Calculated properties

Calculations on Ti3MnPd4 (P4/mmm) with HISS yield a theoretical bandgap of 0.00 eV.
In experiments on KF (NaCl structure, Fm-3m), the band gap is 10.72 eV. With LAK, we obtain for KF (Pm-3m) a theoretical bandgap of 7.27 eV.
With HSE06, we obtain for the (0 1 0) surface of La6PSb5 (C2/m) (13.5 Å thick) a theoretical bandgap of 0.00 eV.
Calculations on the (10-10) surface of Mg2IrAl3 (P63/mmc) (9.1 Å thick) with r2SCAN yield a theoretical bandgap of 0.00 eV.